Computed values

formula, theory, W_sep [J/m2], shortest distance across the interface [angstrom], work function of the film minus that of the substrate [eV]
Pmmn Ag3Sn(001) on P-62m Pd2Ge(11-21), r2SCAN+rVV10, 1.96, 2.72, -0.48